We ran r²SCAN+rVV10 on a substrate-free HfO2 film with a thickness of 5 cation layers, cut parallel to the (111) plane of the polar Pca21 crystal (polar axis c, with 1 × (O²⁻ added on the positive face and O²⁻ taken off on the negative face) per 45 Å² cell) (remark: not checked against measurements; the k-mesh can miss a band edge) and found that its E_ea (positively polarised face) is 2.30 eV.
When an F atom (bonded to Ti) of intact adsorbed TiF4 on bare Mo(110) (coverage 0.89 per nm²) is calculated with PBEsol ΔSCF on r²SCAN+rVV10 geometries (remark: not checked against measurements), the F 1s binding energy shift relative to F bonded to Ti in gas-phase TiF4 (work function of the adsorbate-free surface added) is -3.99 eV.
When Sb migration by the vacancy mechanism in IrAl [Pm-3m] (on Al's site, paired with a vacancy of Al) is calculated with DFT-r2SCAN (remark: not checked against measurements; the ideal crystal is unstable in this method; an upper bound; activation energies built on it missed their lab check), the migration barrier in all three dimensions is 2.22 eV and the peak energy of the highest impurity–vacancy exchange step, measured from the most strongly bound impurity–vacancy pair is 1.93 eV.
When migration of the P interstitial in palladium [No. 225] (at the highest saddle for diffusion in three dimensions, P next to 6 Pd) is calculated with DFT-r2SCAN (remark: run without spin, though r2SCAN would give the crystal moments), the net Bader charge of phosphorus is 0.69 e and the Bader atomic volume of phosphorus is 9.7 Å^3.
We ran r²SCAN+rVV10 on the etch step F2(g) → F (near the surface, with no covalent bond to it) + F (on the site's own Si), with none of the surface's bonds parted, where F isn't free, but shares its unpaired electron with O, 2.1 Å away (the first reaction of F2 near the Si-O back bond of (*O)3SiF) on α-cristobalite SiO2(101) with a single-silanol density of 4.9 × 10^14 cm⁻² (1.63 nm² cell) (remark: not checked against measurements) and found that its pre-reaction adsorption energy, negative for a bound state is -0.23 eV.
When the removal of one surface atom as SiF4(g) on reconstructed clean β-Si3N4(0001) surface after adsorption of 4.7 HF molecules per nm² (1.50 nm² cell) is calculated with HSE06//r²SCAN+rVV10 (remark: not checked against measurements; a rebuilt layer, which a real surface needn't reach; an upper bound), the lowest-energy removal cost among the sites examined, any ligands taken off the surface is 8.83 eV.
When cleavage fracture on a (10-10) plane decorated with Si_N substitutional defects in tantalum nitride [No. 187] (WC-type structure, 2.95 Si per nm² or 1 per 4 primitive cells of the plane, neutral cell, cut between atomic planes 1.70 Å apart, with N outermost on one side and Ta on the other) is calculated with r²SCAN+rVV10 on r²SCAN geometries (remark: not checked against measurements; r2SCAN probably overstates the clean faces' magnetism; the clean faces are a reconstruction, which may need heat to form), the relaxed ΔW_sep per Si atom (bulk-to-surface E_seg, negative if embrittling) is -3.31 eV, the relative change in relaxed cleavage energy compared with the pristine crystal is -31.7 % and the relaxed cleavage energy (sum over both faces) is 3.37 J m-2.
We ran r²SCAN + T-matrix and Boltzmann transport on the point defect Ag_{Zn} in indium gallium zinc oxide [No. 160] (ordered model, charge +1, no free-carrier scattering, 1e20 defects/cm³) (remark: this method missed its lab check on dopants that give free carriers; the defect's scattering is probably a little low; the real, disordered material conducts heat much less well) and found that its average inverse relaxation time for phonon-defect scattering at 0.5 THz is 0.047 ns⁻¹, its average inverse relaxation time for phonon-defect scattering at 1 THz is 0.92 ns⁻¹, its average inverse relaxation time for phonon-defect scattering at 1.5 THz is 8.6 ns⁻¹, its average inverse relaxation time for phonon-defect scattering at 2 THz is 120 ns⁻¹, its average inverse relaxation time for phonon-defect scattering at 3 THz is 63 ns⁻¹ and its average inverse relaxation time for phonon-defect scattering at 4 THz is 54 ns⁻¹.
When As on Ge's site next to S on Ge's site in diamond-cubic Ge [Fd-3m] (at the measured lattice, charge +1) is calculated with DFT-r2SCAN, the ⟨q_Bader⟩ over 3 Ge atoms at 2.9 Å from the defect centre is 0.27 e, the ⟨q_Bader⟩ over 3 Ge atoms at 3.4 Å from the defect centre is 0.11 e, the ⟨q_Bader⟩ over 5 Ge atoms at 4.0 Å from the defect centre is 0.00 e, the ⟨q_Bader⟩ over 5 Ge atoms at 4.3 Å from the defect centre is 0.01 e and the ⟨q_Bader⟩ over 3 Ge atoms at 4.8 Å from the defect centre is 0.02 e.
We ran transition-state theory on rev-vdW-DF2//r²SCAN+rVV10 on the reaction O-H* + Sb(NMe2)3 → O-Sb(NMe2)2* + HNMe2 (first ligand exchange) on α-phase Al2O3(0001) surface after hydroxylation, with an areal density of bridging OH of 15.3 nm⁻² (1.37 nm² cell) (remark: r2SCAN+rVV10 missed its lab check on barriers) and found that its log₁₀ of the first-order rate constant for reaction from the adsorbed state, in s⁻¹, at 100 °C is 3.5, its log₁₀ of the first-order rate constant for reaction from the adsorbed state, in s⁻¹, at 200 °C is 5.2, its log₁₀ of the first-order rate constant for reaction from the adsorbed state, in s⁻¹, at 300 °C is 6.3 and its log₁₀ of the first-order rate constant for reaction from the adsorbed state, in s⁻¹, at 400 °C is 7.0.
When NbF5 adsorbed on Si-terminated NbSi2(10-12) precovered with 5.2 I per nm² (1.53 nm² cell) is calculated with RPBE//rev-vdW-DF2 (remark: the same calculation in rev-vdW-DF2 missed its lab check on clean surfaces; a ligand has nearly left the adsorbed molecule; it binds differently on the clean surface), the adsorption energy difference from the bare surface (positive if weaker) is -0.50 eV.
We ran r²SCAN+rVV10 on HfO2:Ba,W (6.25 and 6.25 cat%, respectively) in the monoclinic P21/c phase (stress-free, one quasi-random Hf28Ba2W2O64 cell) and found that its ρ is 9.692 g/cm³ and its effective polar optical phonon frequency is 298 cm^-1.
We ran DFT-r2SCAN on an O atom (bonded to 2 In, 1 Ga and 1 Zn; 3.30 Å from the defect) at an O vacancy (charge 0; the missing O was bonded to 1 In, 1 Ga and 1 Zn; nearest metals In at 1.8 Å, Ga at 2.5 Å, Zn at 2.6 Å, Zn at 2.7 Å and In at 3.3 Å) in amorphous 3:2:1 indium-gallium-zinc oxide (remark: not checked against measurements; a learned potential made the glass; it may ionize in a larger cell; with the core hole its sign may differ) and found that its initial-state O 1s core-level binding energy shift relative to the O average in the defect-free film is 0.54 eV and its O 1s BE shift (initial state only, same atom, defective minus pristine) is -0.08 eV.
When a Ga atom (bonded to 4 O; to 5 O without the defect; 3.33 Å from the defect) at interstitial H (charge +1; as a hydroxyl; nearest metals Ga at 2.4 Å, Ga at 2.5 Å, Ga at 2.5 Å, Zn at 3.0 Å and Ga at 3.1 Å) in amorphous ternary oxide containing gallium and zinc in a mole ratio of 5 to 1 is calculated with DFT-r2SCAN (remark: such values missed their lab check; a learned potential made the glass), the ⁷¹Ga quadrupole coupling constant (C_Q) is 8.6 MHz and the electric-field-gradient (EFG) asymmetry η is 0.82.
When an O atom (bonded to 3 Al at 1.73 to 1.94 Å; 3.7 Å from the defect's centre; 3.7 Å into the amorphous Al2O3 from the interface) at interstitial H (charge -1; 4.7 Å into the amorphous Al2O3 from the interface) in a stack of amorphous HfO2 on amorphous Al2O3 is calculated with DFT-HSE06 (remark: one small model of the interface), the oxygen partial atomic charge (IAO scheme, ground state) is -0.90 e.
When SiCl4(a) → SiCl3(a) + Cl(a) on Si-terminated NiSi2(111) predosed to a coverage of 15.6 Ni atoms/nm² (1.15 nm² cell) is calculated with harmonic transition-state theory on rev-vdW-DF2 (remark: this method missed its lab check on clean surfaces' barriers; DFT didn't follow the whole path), the decadic logarithm of the forward rate coefficient in s⁻¹ at 200 °C is 10.0, the decadic logarithm of the forward rate coefficient in s⁻¹ at 300 °C is 10.5, the decadic logarithm of the forward rate coefficient in s⁻¹ at 400 °C is 10.9, the log10 of the reverse rate constant in s⁻¹ at 300 °C, per site at unit coverages is 1.3 and the log10 of the reactive sticking probability at 300 °C is 0.0.